trigonal TaGeSi [#153] was studied in r2SCAN, where its absolute value of eQV_zz/h at the germanium nucleus equals 37.3 MHz, its Ge NQR frequency ν_NQR (highest line) equals 6.10 MHz, its electric field gradient (EFG) Vzz at silicon nuclei equals -3.21 ×10²¹ V/m² and its EFG asymmetry parameter η at the Si site equals 0.69.

Within HSE06, rhombohedral CsNbF6 (cesium hexafluoroniobate) [#148] is found to have a computed smallest valence-to-conduction band separation at the same k-point of 7.71 eV and a computed band gap in the presence of spin-orbit coupling of 7.63 eV.

Within r2SCAN+rVV10, monoclinic C5H4BrCl2CuN [#15] is found to have a C11 of 22.1 GPa, a C12 of 10.6 GPa, a C13 of 8.8 GPa, a C22 of 15.3 GPa, a C23 of 13.3 GPa and a C33 of 24.5 GPa.

AgFeV2O7 [P-1] was studied in r2SCAN+U, where its electron effective mass along a direction 11° from [100] equals 2.9 m0, its electron effective mass in a direction tilted 10 degrees from the perpendicular to the ab plane equals 4.0 m0 and its electron effective mass at 15° from the b axis equals 17 m0.

monoclinic Ca2YMgS4 [#10] was studied in r2SCAN, where its electric field gradient (EFG) Vzz at yttrium nuclei equals 1.29 ×10²¹ V/m², its EFG asymmetry parameter η at the Y site equals 0.64, its electric field gradient (EFG) Vzz at magnesium nuclei equals 0.22 ×10²¹ V/m², its EFG asymmetry parameter η at the Mg site equals 0.81, its absolute value of eQV_zz/h at the magnesium nucleus equals 1.05 MHz and its Mg NQR frequency ν_NQR (highest line) equals 0.287 MHz.

Within r2SCAN, tetragonal Ca2ScMgO [#123] is found to have a scandium 3d occupation number per atom of 1.8, a scandium 3d band centre (filled states only, Fermi level at zero) of -1.86 eV, an oxygen 2p occupation number per atom of 5.2 and an oxygen 2p band centre (filled states only, Fermi level at zero) of -5.56 eV.

Within r2SCAN+SOC, monoclinic CsSbSe2 [#14] is found to have a valence-band spin splitting Δv of 0.00 meV, a valence-band linear Rashba/Dresselhaus spin-splitting coefficient of 0.00 eV Å, an energy separation of the spin-split conduction bands of 0.00 meV and a SOC-induced spin-splitting parameter α (conduction band) of 0.00 eV Å.

Cs3Ca2PaS6 [C2/m] was studied in r2SCAN+rVV10, where its closest Pa–S contact distance equals 2.67 angstrom, its closest Ca–S contact distance equals 2.86 angstrom and its closest Cs–S contact distance equals 3.43 angstrom.

trigonal AgNiAlF6 [#163] was studied in r2SCAN+U, where its in-plane electron effective mass m*ab equals 0.58 m0 and its effective mass of electrons along the crystallographic c axis equals 0.56 m0.

Within r2SCAN+rVV10, orthorhombic Ba3RhZn [#59] is found to have a Re εr at 633 nm wavelength of 0.26 and an ε2 at 633 nm of 15.

tetragonal LaNiRhSbAs [#129] was studied in r2SCAN, where its Drude plasma energy ħΩ_p equals 2.79 eV, its Fermi velocity vF (rms) equals 4.15 ×10⁵ m/s, its resistivity–mean free path product (ρλ) equals 29.6 ×10⁻¹⁶ Ω m², its lowest plasma frequency ωp equals 2.09 eV, its maximum Drude plasma frequency equals 3.08 eV and its ρλ product along the best axis equals 23.4 ×10⁻¹⁶ Ω m².

Within r2SCAN+U, Cr4O3F9 [P1] is found to have an E_VBM − E_VBM(opposite spin) of 1.86 eV and an energy separation between the spin-up and spin-down conduction band minima of 1.53 eV.